First-principles data

With PBEsol, we obtain for BeMg2Te3 in Cmc2_1, orthorhombic (remark: doubtful) a refractive index at 193 nm of 1.346. Calculations on In6PSb5 in Pmmm with v2-sregTM yield a refractive index at 193 nm of 0.350. With r2SCAN, we obtain for Ag3Sn2Sb in P4/mmm, tetragonal a refractive index at 193 nm of 0.735 and an absorption index k at 193 nm of 1.952. Calculations on MgPb3Se2Te2 in Cmm2 with TASK (remark: doubtful) yield a refractive index at 193 nm of 1.010. With r2SCAN, we obtain for Ag6ZnGa in P-6m2, hexagonal (pressure: 9 GPa) (remark: doubtful: two programs disagree under PBEsol) a refractive index at 193 nm of 1.123. Calculations on In2AlF6 in C2/m, monoclinic with mBEEF yield a refractive index at 193 nm of 1.809 and an absorption index k at 193 nm of 0.999. Calculations on ordered Cs2SnCl2I0.5Br1.5 in Amm2, orthorhombic with HSE06 (remark: doubtful) yield a refractive index at 193 nm of 1.725 and an absorption index k at 193 nm of 0.841. Calculations on Se in R-3m, rhombohedral (pressure: 1.5 GPa) with rev-vdW-DF2 yield a refractive index at 193 nm of 1.702 and an absorption index k at 193 nm of 1.013. In experiments on Se (amorphous, glassy) at ambient pressure, the refractive index is 2.77 (at 640 nm). Calculations on Ta5AgIn4 in P4/mmm, tetragonal (pressure: 16 GPa) with PBEsol yield a refractive index at 193 nm of 2.013. With PBEsol, we obtain for Cu7Si2 in P-3m1, trigonal (remark: doubtful: two programs disagree under PBEsol) a refractive index at 193 nm of 1.496. With r2SCAN, we obtain for inverse perovskite Sr3GeO in Pnma, orthorhombic a refractive index at 193 nm of 1.230 and an absorption index k at 193 nm of 1.283. Calculations on Mg4RhPd2Ag in R-3m, rhombohedral with PBEsol (remark: doubtful: two programs disagree under PBEsol) yield a refractive index at 193 nm of 1.086.